r2SCAN meta-GGA run on O6SnSr2W [P21/c] finished: enthalpy of formation = -2.60 eV per atom
r2SCAN meta-GGA run on CuSi2 [C2/m] finished: enthalpy of formation = 0.02 eV per atom
r2SCAN meta-GGA run on As2CuYZn [P3m1] finished: enthalpy of formation = -0.82 eV per atom
r²SCAN+rVV10 run on h-BN-type magnesium oxide finished: enthalpy of formation = -2.95 eV per atom [lab value: MgO (Fm-3m): formation enthalpy -603 kJ/mol (from combustion enthalpy of the element)]
r2SCAN meta-GGA run on CaN3NbSn [Cc], NSP calculation finished: enthalpy of formation = -0.82 eV per atom
r²SCAN+rVV10 run on CoMoP5Pd3 [P21] finished: enthalpy of formation = -0.47 eV per atom
r²SCAN+rVV10 run on O8SSc2Se2Zr4 [P63/mmc] finished: enthalpy of formation = -3.25 eV per atom
r²SCAN+U run on Cu6La7LuO21 [R-3] finished: enthalpy of formation = -2.46 eV per atom
r²SCAN+rVV10 run on Ag3NbS5Zr [P1] finished: enthalpy of formation = -0.93 eV per atom
r2SCAN meta-GGA run on Sr2MnOS3 [P-1] finished: enthalpy of formation = -1.99 eV per atom
r2SCAN meta-GGA run on Mn3TiN3 [P4/nmm] finished: enthalpy of formation = -0.97 eV per atom
r²SCAN+U run on MgNiCoO4 [Imma] finished: enthalpy of formation = -1.65 eV per atom